| Crystal | Case | Theory | Remark | Overall reaction energy, separated reactants to separated products [eV] |
|---|---|---|---|---|
| hydroxylated (-111) surface of monoclinic HfO2 with terminal and bridging OH coverages of 2.3 and 2.3 nm⁻², respectively | reaction O-H* + HfCl4 → O-HfCl3* + HCl at a full inhibitor layer of (dimethylamino)trimethylsilane (bound by SiMe3(NMe2) + H* → SiC3H9* + C2H7N; 3.1 per nm²), 1.31 nm² surface unit cell | optB88-vdW//r2SCAN+rVV10 | not checked against measurements; other bonds change too | 0.56 |